Computed values

r²SCAN, harmonic run on ordered Sc1.5In0.5N (space group P6_3/mmc), element: In, at: M finished: RMS displacement of In along one axis at 0 K (r2SCAN) = 0.0396 Å, RMS displacement of In along one axis at 298 K (r2SCAN) = 0.088 Å